compound  system  method  remark  result
clean (111) surface of copper  Si atom (bonded to 4 O) of intact adsorbed Si(OEt)4, areal coverage of 0.67 per square nanometer  r2SCAN ΔSCF on r2SCAN+rVV10 geometries  its lab check passed, but had no case like this  binding energy of the Si 2p3/2 photoemission line (zero at the Fermi level, calibrated using one measured line) 103.05 eV
hydroxylated wurtzite ZnO(10-10) with 3.0 on-top OH, 3.0 μ-OH and 3.0 H2O per square nanometre  Si atom (in C3H9Si; bonded to 3 C, and to O of the surface) of reacted SiMe3Cl (split into C3H10OSi (with OH from the slab, with no bond to the surface) and Cl (on Zn)), areal coverage of 0.75 per square nanometer  HSE06 ΔSCF on r2SCAN+rVV10 geometries  its lab check passed, but had no case like this; other products may be lower  Si 2p3/2 BE (vs. E_vac of the adsorbate-free surface, one-point calibration to experiment) 105.79 eV
Si(110):H with a single H on every topmost Si atom  surface Si atom (bonded to 3 Si, and to Cl of the adsorbate; 2.1 Å below the adsorbate-free surface's top heavy atom) beside reacted ClF3 (split into Cl (on Si) and 3 × F (on Si)), areal coverage of 0.80 per square nanometer  PBEsol ΔSCF on r2SCAN+rVV10 geometries  other products may be lower  Si 2p3/2 BE (vs. E_vac of the adsorbate-free surface, one-point calibration to experiment) 104.77 eV; EB(Si 2p3/2) − EB(substrate Si 2p3/2) 0.74 eV
hydroxylated m-ZrO2(-111) at a bridging OH coverage of 4.5 nm⁻²  Si atom (bonded to 4 F, and to 2 O of the surface) of intact adsorbed SiF4, areal coverage of 0.75 per square nanometer  HSE06 ΔSCF on r2SCAN+rVV10 geometries  its lab check passed, but had no case like this; a bond of the surface opens  Si 2p3/2 BE (vs. E_vac of the adsorbate-free surface, one-point calibration to experiment) 108.01 eV
bare Si0.5Ge0.5(100) slab with surface dimers buckled in a p(2 × 2) pattern  surface Si atom (bonded to Si and 2 Ge, and to N of the adsorbate; 0.5 Å below the adsorbate-free surface's top heavy atom) beside reacted Sn(NMe2)4 (split into C6H18N3Sn (on Ge and Si) and C2H6N (on Si)), areal coverage of 0.82 per square nanometer  PBEsol ΔSCF on r2SCAN+rVV10 geometries  its lab check passed, but had no case like this; one random arrangement of the alloy; other products may be lower  Si 2p3/2 BE (vs. E_vac of the adsorbate-free surface, one-point calibration to experiment) 104.70 eV; EB(Si 2p3/2) − EB(substrate Si 2p3/2) 0.41 eV
CoSi2(111) without adsorbates, its outer trilayer consisting of one Co plane between two Si planes  surface Si atom (bonded to 3 Co and 2 Si, and to Cl of the adsorbate; level with the adsorbate-free surface's top heavy atom) beside intact adsorbed MoOCl4, areal coverage of 0.91 per square nanometer  r2SCAN ΔSCF on r2SCAN+rVV10 geometries  its lab check passed, but had no case like this; partly dissociated, with a bond stretched by over 18%; at best metastable, as a reacted form is lower  binding energy of the Si 2p3/2 photoemission line (zero at the Fermi level, calibrated using one measured line) 99.52 eV; EB(Si 2p3/2) − EB(substrate Si 2p3/2) 0.14 eV; initial-state contribution to the Si 2p3/2 core-level shift relative to the substrate peak 0.25 eV; Si 2p3/2 final-state shift vs. the substrate line -0.11 eV
monoclinic HfO2 (-111) surface after fluorination (18.3 × 10¹⁴ F atoms/cm²)  Si atom (bonded to O and 3 C) of intact adsorbed SiMe3(OMe), areal coverage of 0.76 per square nanometer  r2SCAN ΔSCF on r2SCAN+rVV10 geometries  its lab check passed, but had no case like this; the surface is metastable, as it has a lower form; a bond of the surface opens  Si 2p3/2 BE (vs. E_vac of the adsorbate-free surface, one-point calibration to experiment) 108.13 eV
F-covered AlN(0001) (3 F per 4 topmost Al)  Si atom (in ClH2Si; bonded to 2 H and Cl, and to F of the surface) of reacted SiH2Cl2 (split into ClH2Si (on Al and F) and Cl (on Al)), areal coverage of 1.00 per square nanometer  PBEsol ΔSCF on r2SCAN+rVV10 geometries  its lab check passed, but had no case like this; the slab has an unscreened polarization field; the slab's own field lowers the top's lines by roughly 0.55 eV against the substrate's; other products may be lower  Si 2p3/2 BE (vs. E_vac of the adsorbate-free surface, one-point calibration to experiment) 109.63 eV
bare TiO2 anatase (101) surface  Si atom (bonded to H and 3 C) of intact adsorbed SiHMe3, areal coverage of 0.86 per square nanometer  r2SCAN ΔSCF on r2SCAN+rVV10 geometries  its lab check passed, but had no case like this  Si 2p3/2 BE (vs. E_vac of the adsorbate-free surface, one-point calibration to experiment) 105.84 eV
β-Si3N4(0001) with 6.0 F and 6.0 NH per nm²  surface Si atom (bonded to F and 2 N, and to O of the adsorbate; 1.1 Å below the adsorbate-free surface's top heavy atom) beside adsorbed atomic O, coverage 0.67 per nm²  r2SCAN ΔSCF on r2SCAN+rVV10 geometries  its lab check passed, but had no case like this; a bond of the surface opens  Si 2p3/2 BE (vs. E_vac of the adsorbate-free surface, one-point calibration to experiment) 107.72 eV; EB(Si 2p3/2) − EB(substrate Si 2p3/2) 0.93 eV; initial-state contribution to the Si 2p3/2 core-level shift relative to the substrate peak 0.44 eV; Si 2p3/2 final-state shift vs. the substrate line 0.49 eV
bare, unpassivated NiSi(010) (space group No. 62, Pnma setting, b shortest)  surface Si atom (bonded to 4 Ni and Si, and to W of the adsorbate; level with the adsorbate-free surface's top heavy atom) beside reacted WCl5 (split into Cl4W (on Ni and Si) and Cl (on Si)), areal coverage of 0.89 per square nanometer  PBEsol ΔSCF on r2SCAN+rVV10 geometries  its lab check passed, but had no case like this; the thin slab distorts; the surface is metastable, as it has a lower form; other products may be lower  binding energy of the Si 2p3/2 photoemission line (zero at the Fermi level, calibrated using one measured line) 99.30 eV; EB(Si 2p3/2) − EB(substrate Si 2p3/2) -0.47 eV
clean (100) facet of the cubic polymorph of TaN (distorted structure)  Si atom (bonded to 3 H and Si, and to N of the surface) of intact adsorbed Si2H6, areal coverage of 0.65 per square nanometer  PBEsol ΔSCF on r2SCAN+rVV10 geometries  its lab check passed, but had no case like this; the thin slab distorts; the surface is metastable, as it has a lower form; the slab is probably too thin, so it may be 0.4 eV off; at best metastable, as a reacted form is lower  binding energy of the Si 2p3/2 photoemission line (zero at the Fermi level, calibrated using one measured line) 101.20 eV